Pb4SnS3Se2 [I4/mmm]; PET-OMAD-S (machine-learned potential); volume: 26 Å³ per atom
CrRu2 [C2/m]; r2SCAN; shortest distance from Ru to its first shell of neighbours: 2.547 Å; longest distance from Ru to its first shell of neighbours: 2.718 Å
ZrMo2Se4Te2 [Cm]; r2SCAN (remark: doubtful: it includes the strain energy of another functional's geometry); energy of formation: -0.7 eV per atom
CsCl-type CuTi; PBEsol (remark: doubtful); net moment: 0.4 μB per atom
HgFeRh4Al2 [P4/mmm]; PBEsol; bulk modulus: 207 GPa
V3W6Mo2 [C2/m]; r2SCAN; volume: 15 Å³ per atom
SrAu2GeS2Se2 [P2_12_12], P21212-type order, 54% pairs of dissimilar atoms; HSE06 (remark: doubtful: the cells may differ in a second way, such as a distortion that only some of them made, so their differences needn't come from the stated change); energy relative to the C2 order: -2.374 meV/atom
K2TaBiSe6 [R3]; PET-OMat-S (machine-learned potential) (remark: doubtful: the cells may differ in a second way, such as a distortion that only some of them made, so their differences needn't come from the stated change); energy of formation: -0.6 eV per atom
Ga2AlAs2P [P3m1]; GAM; elastic constant C13: 22.13 GPa; elastic constant C33: 146.5 GPa; elastic constant C44: 36.91 GPa; Poisson's ratio (Hill average): 0.214; Vickers hardness (empirical estimate): 6.742 GPa; longitudinal speed of sound in a polycrystal: 5.436 km/s
CrRh3 [Pm-3m], uniaxial strain ε = +3.6% along [111]; MN15-L (remark: doubtful); net moment: 0.5 μB per atom
C2N2Se3 [Pnma]; HLE17; calculated band gap: 2.2 eV
SrCuMnGe2 [I-4m2]; PBEsol; net moment: 0.7 μB per atom
VS3 [P-1]; rVV10; largest spin moment on one atom: 0.921 μB
MoPtCo6 [P4/mmm]; PET-OMat-S (machine-learned potential) (remark: without LO-TO splitting); top optical phonon: 227 cm⁻¹
CeTeF [P4/nmm]; r2SCAN (remark: doubtful: it includes the strain energy of another functional's geometry); energy of formation: -2.8 eV per atom
monoclinic Ba2BiTaO6; HSE06+BSE; refractive index at 589 nm with excitons: 2.455